First-principles data

Si2H6* → SiH3SiH2* + H* on acac-precovered Ru(0001) (1.9 acac/nm²) (1.59 nm² cell, acac: acetylacetonate) was studied in rev-vdW-DF2 (remark: this method missed its lab check on clean surfaces' barriers; an adsorbate has partly split; it may split as it lands), where its reaction barrier measured from the adsorbed reactant equals 0.01 eV.

the reaction MoO2(acac)2* → MoO2(acac)* + acac* on Mo(321) (acac: acetylacetonate) was studied in optB88-vdW//rev-vdW-DF2 (remark: the same calculation in rev-vdW-DF2 missed its lab check; the barrier may be far too high, as the path may not begin at the reactant's lowest pose; the saddle is mainly another motion than the bond's breaking), where its reaction barrier measured from the adsorbed reactant equals 1.09 eV and its Ea,app (from the gas-phase reactant) equals -5.45 eV.